Simulation summary

hexagonal CoAgCu₂ in P6̄m2, #187 by EAM (force field) -> incompressibility 121 GPa
hexagonal NbSi₂, As incorporated on the Si sublattice, 16.7% As-doped by WC -> near-Fermi-level density of states (DOS, window half-width ≈ 0.4 eV) 0.309 states/eV per atom
orthorhombic SnGePCl in Pmn2₁, #31 by DFT (LDA) -> CBM effective mass 0.35 m0
trigonal Zn₆P₃I₂Br in P31m, #157 by DFT-PBE (remark: doubtful: it includes the strain energy of another functional's geometry) -> E_form -0.38 eV per atom
(0 0 1) pyrite-type CuSe₂ surface, 9.0 Å thick film by PET-OMat-S (machine-learned potential) -> surface energy 0.14 J/m2
Ga₅As₂Sb₃, (100)-oriented slab, ~8 Å thick ({110} of the parent cubic lattice), outermost As replaced by N by DFT (LDA) -> calculated min. direct gap 0.789 eV
orthorhombic MgCdF₄ in Cmmm, #65, O incorporated on the F sublattice (4-fold site), 25% O-doped, +1.5% (010) epitaxial strain ({110} in tetragonal indexing) by HSE06@PBE (remark: doubtful) -> calculated width of the largest electronic gap close to EF 3.215 eV
(1 1 0) cubic ScPdZnAl surface in F4̄3m, #216, 6.8 Å thick film by DFT-PBEsol (remark: doubtful: it includes the strain energy of another functional's geometry) -> surface energy 1.40 J/m2